Simulation summary

| Compound | Space group | Theory | Remark | Formation energy [eV per atom] |
|---|---|---|---|---|
| InNi2Al | P4/mmm | DFT (PBEsol) | - | -0.40 |
| YRu2GeSi | I4mm | DFT-LDA | doubtful: it includes the strain energy of another functional's geometry | -0.81 |
| Sc3AlSe3S3 | R3 | DFT-LDA | doubtful: it includes the strain energy of another functional's geometry | -1.60 |
| Mg3LiCu2 | P4/mmm | PET-OMat-S (machine-learned potential) | - | -0.09 |
| LaInBi2 | P6/mmm | MACE-MPA-0 (machine-learned potential) | - | -0.50 |
| VCr2Mn3 | P4/mmm | SCAN | doubtful: it includes the strain energy of another functional's geometry | 0.07 |
| Ga2Al4P3As3 | Cm | DFT (PBEsol) | - | -0.45 |
| Ba2Pb2Sb2O | I4/mmm | DFT (r2SCAN) | - | -1.12 |
| Sc2HfZr3Al6 | P1 | N12 | doubtful: it includes the strain energy of another functional's geometry | -0.43 |
| TaMo2S3Se3 | Cm | PET-OMat-S (machine-learned potential) | doubtful: it includes the strain energy of another functional's geometry | -0.82 |
| Sr2FeMoO6 | P4/mmm | DFT (r2SCAN) | doubtful | -2.59 |
| Pb3HgS4 | P4/mmm | hybrid DFT (HSE06) | doubtful: it includes the strain energy of another functional's geometry | -0.39 |
| GaAl3BSb5 | R3m | PET-MAD-S 1.6 (machine-learned potential) | - | -0.03 |
| Zr4CdC2As | P-6m2 | r²SCAN+rVV10 | doubtful: it includes the strain energy of another functional's geometry | -0.91 |
| YCuF6 | R-3m | MS-PBEl | doubtful: it includes the strain energy of another functional's geometry | -2.40 |
| C12H8AgN5O3 | C2 | HSE06+D3(BJ) | doubtful: it includes the strain energy of another functional's geometry | 0.04 |
| ZrMo3Se6Te2 | P3m1 | MS-PBEl | doubtful: it includes the strain energy of another functional's geometry | -0.48 |
| Mo4Cr3WMn4Mg4 | P-43m | DFT (r2SCAN) | doubtful | 0.28 |
| Ag2CuSnTe4 | Aem2 | PET-OMat-S (machine-learned potential) | - | -0.14 |
| Na2CdGeO4 | I-4 | hybrid DFT (HSE06) | - | -1.68 |
| CdLi4As2 | R-3m | DFT (PBEsol) | - | -0.55 |
| Ni3In4Sn | P4mm | rSCAN | doubtful: it includes the strain energy of another functional's geometry | -0.06 |
| NiHgF6 | R-3 | WC | - | -1.68 |
| Sn2SSe3 | Pmn21 | SCAN+rVV10 | doubtful: it includes the strain energy of another functional's geometry | -0.39 |
| Li2ZnSn | F-43m | RPA@r²SCAN | doubtful: it includes the strain energy of another functional's geometry | -0.36 |
| Nb5Cr | Cmmm | RPA@r²SCAN | - | 0.05 |
| Ag2ScGaS4 | I-42m | WC | doubtful: it includes the strain energy of another functional's geometry | -0.79 |
| Mo4Fe | I4/m | DFT (r2SCAN) | - | 0.13 |
| RbSrRhF6 | F-43m | DFT (PBEsol) | - | -2.63 |
| Mn2Mg5Ga | Pbam | hybrid DFT (HSE06) | - | 0.02 |
| Ag5FBr4 | I4/mmm | PET-MAD-S 1.6+D3(BJ) (machine-learned potential) | - | -0.62 |
| Ag7In | Fm-3m | RPA@r²SCAN | - | -0.06 |